Simulation summary

| Crystal | Symmetry | System | Functional | Remark | Result |
|---|---|---|---|---|---|
| diffusion of the Al self-interstitial along the Σ9 (221)[1-10] symmetric tilt grain boundary in CsCl-type NiAl | - | - | r²SCAN | not checked against measurements; the defect's lowest form includes an antisite, and might come apart | migration energy barrier in the [11̄0] direction 1.06 eV; migration energy barrier in the [114̄] direction 2.27 eV; migration barrier along the easiest direction, referenced to bulk 0.68 eV; migration barrier in the easiest direction minus the bulk's, plus the segregation energy -4.38 eV |
| titanium diboride (TiB₂) | P6/mmm | diffusion of interstitial aluminum | RPBE on r2SCAN geometries | not checked against measurements | migration barrier within the (001) plane 2.35 eV; 3D migration barrier 2.75 eV; true interstitial energy above the ground-state configuration on a host lattice site 2.20 eV; activation energy for migration as a true interstitial, with no stop on a host atom's site 0.15 eV |